Calculated properties

Al2Si2O7 [C2/c], at 600 K by DFT-r2SCAN => median free path (heat carriers) 48 nm, median speed (heat carriers) 4.7 km/s, median lifetime (heat carriers) 9.0 ps
Cr2N (dichromium nitride) [P-31m], at 300 K by DFT-r2SCAN => lattice thermal conductivity 28 W/(m K), isotopically pure lattice thermal conductivity 29 W/(m K), lattice thermal conductivity in 100 nm grains 16 W/(m K), lattice thermal diffusivity 8.7 mm²/s, isochoric heat capacity 3.18 MJ/(m³ K), heat capacity weighted anharmonic linewidth percent of frequency 0.38; vs experimental value: thermal conductivity = 22 W/(m K) (294 K, approximate)